Simulation summary

(101) surface of α-cristobalite SiO2 with 4.9 Q³ silanols/nm², band of the wag of NH2 bonded to Hf (one mode per cell) at the reacting site after the step O-HfI3* + NH3 → O-HfI2(NH2)* + HI (earlier: HfI4 binds at O-H and loses I as HI), computational cell 1.6 nm² in area by GGA-PBEsol (remark: such values missed their lab check in r2SCAN+rVV10; another conformer than in r2SCAN+rVV10; the product may have lower forms; less sure, as it couples to atoms that were held) -> harmonic frequency 524 1/cm
hydroxylated α-Al2O3(0001) with a bridging OH density of 15.3 nm⁻², band of the bend of OH bonded to two Al (the 2nd highest in wavenumber of 3 such; one mode per cell) at the reacting site after the step O-H* + (O)2HfCl2* → (O)3HfCl* + HCl (earlier: HfCl4 binds at O-H and loses Cl as HCl, then the grafted group loses Cl as HCl to another O-H), computational cell 1.4 nm² in area by rev-vdW-DF2 (remark: such values missed their lab check in r2SCAN+rVV10; the product may have lower forms) -> harmonic frequency 832 1/cm
C-type yttria, (H_i–O_i) defect complex, charge +1, C1 symmetry, local vibrational mode: the 3rd highest of 4, mainly a stretch of O-O by r²SCAN (remark: its lab check passed, but had no case like this; the structure may be metastable in r2SCAN) -> harmonic vibrational frequency 915 1/cm, harmonic frequency ω with the defect oxygen atom labeled as ¹⁸O instead of ¹⁶O 893 1/cm, harmonic vibrational frequency with one ¹⁶O atom 1.48 Å from the defect's O replaced by ¹⁸O 886 1/cm
Mo(110) with no preadsorbed species, band of the rock of CH3 bonded to C (mixed with the wag of CH2 bonded to C and Zn; the 2nd highest in wavenumber of 5 such; one mode per cell) at the reacting site after the step ZnEt2 → ZnEt* + Et*, computational cell 1.1 nm² in area by r2SCAN+rVV10 (remark: such values missed their lab check in r2SCAN+rVV10; the product may have lower forms) -> harmonic frequency 1143 1/cm, harmonic freq. (deuterated, H → D) 945 1/cm
Ir(111) with no preadsorbed species, band of the skeletal bend at C bonded to three C and Ru (the higher in wavenumber of 2 such; 2 modes per cell) at the reacting site after the step Ru(EtCp)2 → C14H17Ru* + H* (Ru(EtCp)2 dissociates at a C-H bond of an ethyl's CH3), computational cell 1.0 nm² in area by rev-vdW-DF2 (remark: such values missed their lab check in r2SCAN+rVV10; the product may have lower forms) -> ω_harm (intensity-weighted mean) 656 1/cm
Ru(0001) with no preadsorbed species, band of the antisymmetric N-C stretch of CH3 bonded to N (mixed with the rock of CH3 bonded to N; one mode per cell) at the reacting site before the step NMe2* → NMe* + CH3* (earlier: NMe2 is adsorbed alone), computational cell 1.0 nm² in area by r2SCAN+rVV10 (remark: such values missed their lab check in r2SCAN+rVV10) -> harmonic frequency 1133 1/cm
W(110) with no preadsorbed species, band of the symmetric C-H stretch of CH2 bonded to C and S (one mode per cell) at the reacting site after the step EtSH → SEt* + H* (EtSH dissociates at a bond to H), computational cell 1.1 nm² in area by GGA-PBEsol (remark: such values missed their lab check in r2SCAN+rVV10; the product may have lower forms) -> harmonic frequency 2974 1/cm
HfO2 (Pca21), Ti on Hf's site next to interstitial H, charge +1, C1 symmetry, local vibrational mode: the 3rd highest of 3, a bend or wag of H across its bond to O by RPBE at r2SCAN's lattice -> harmonic vibrational frequency 832 1/cm
(0001) face of 4H-SiC with each surface silicon capped by a single OH group, gain peak (mostly the O-H stretch of hydrogen-bonded OH bonded to Si; the higher in wavenumber of 2 such) in the infrared difference spectrum (after less before, reacting groups only, field normal to the surface, 20 cm-1 line width) of the step O-H* + Hf(NMe2)4 → O-Hf(NMe2)3* + HNMe2, computational cell 1.0 nm² in area by r2SCAN+rVV10 (remark: an idealized termination; the product may have lower forms) -> harmonic frequency 3477 1/cm
β-Si3N4(0001) with 6.0 OH and 6.0 NH per nm², band of the umbrella of CH3 bonded to Si (3 modes per cell) at the reacting site after the step O-H* + SiMe3(NMe2) → O-SiMe3* + HNMe2, 1.5 nm² cell by r2SCAN+rVV10 (remark: such values missed their lab check in r2SCAN+rVV10; the product may have lower forms) -> ω_harm (intensity-weighted mean) 1277 1/cm, harmonic freq. (deuterated, H → D) 1015 1/cm
Si(110) surface with all other sites capped by H, band of the symmetric Ga-C stretch of CH3 bonded to Ga (one mode per cell) at the reacting site after the step Ga(CH3)3(g) → Ga(CH3)2* + CH3* (at two bonded surface atoms (bare Si and bare Si)), computational cell 1.3 nm² in area by GGA-PBEsol (remark: the product may have lower forms) -> harmonic frequency 529 1/cm
wurtzite aluminum nitride (P63mc), (Ca_Al–H_i) defect complex, charge +1, C1 symmetry, local vibrational mode: the highest of 3, mainly a stretch of N-H by r²SCAN -> harmonic vibrational frequency 3339 1/cm, ω_harm (defect H → D) 2436 1/cm, mode wavenumber in the harmonic approximation (one N 1.02 Å from the defect's H labelled as ¹⁵N rather than ¹⁴N) 3332 1/cm